Compound; Symmetry; Case; Theory; Remark; Result
rhombohedral SnAt2; R-3m, No. 166; -; rVV10; -; bulk modulus 18 GPa
cubic V2MoFe; Fm-3m, No. 225; -; MACE-MPA-0 (machine-learned potential); -; "longitudinal speed of sound in a polycrystal 7.027 km/s; transverse speed of sound in a polycrystal 3.354 km/s; elastic Debye temperature 474.6 K"
monoclinic H2V2O5; C2/m, No. 12; +2.4% biaxial strain parallel to (001), zero out-of-plane strain; DFT-r2SCAN; -; "largest spin moment on one atom 1.068 μB; energy relative to the unstrained cell 6.851 meV/atom; mean in-plane stress, positive in tension 5.149 GPa"
cubic PtAg3; Pm-3m, No. 221; P = 4 GPa; DFT-r2SCAN; -; volume 16.2 Å³/atom
rhombohedral Sn3CuAu2; R-3c, No. 167; -; DFT-PBEsol; without LO-TO splitting; highest zone-center phonon 208 cm-1
15R-ZnS; -; +1.5% [0001] uniaxial strain, lateral dimensions fixed; Stillinger-Weber (force field); -; "energy relative to the unstrained cell 1.421 meV/atom; uniaxial stress, positive in tension 1.496 GPa"
trigonal In2Al4As5Sb; P3m1, No. 156; biaxially strained by -0.5% in the (0001) plane; DFT-r2SCAN; -; electron effective mass 0.10 m_e
LiMgPdSn-type MnFeCoGa; -; biaxially strained by +1.5% in the (001) plane; DFT-r2SCAN; -; "density 8.303 g/cm³; mean distance to the nearest neighbour 2.497 Å; shortest distance from Mn to its first shell of neighbours 2.497 Å; longest distance from Mn to its first shell of neighbours 2.497 Å; strain normal to the (001) plane -3.487 %"
trigonal Ca3Al3Si2TaO14; P321, No. 150; -; DFT-HSE06; -; computed smallest direct gap 6.494 eV
rhombohedral Ba3Y4O9; R3, No. 146; biaxially strained by +2.4% in the (0001) plane; DFT-PBEsol; -; "energy relative to the unstrained cell 13.48 meV/atom; mean in-plane stress, positive in tension 5.470 GPa"
tetragonal Mn5Si2Al; I4/mmm, No. 139; -; HSE03; doubtful: it relaxed to a cell whose proportions differ from the given one's by over 8%; magnetic moment 2.43 μB/atom
monoclinic Cu2HgGa2S5; Cm, No. 8; -; DFT-r2SCAN; -; formation energy -0.59 eV/atom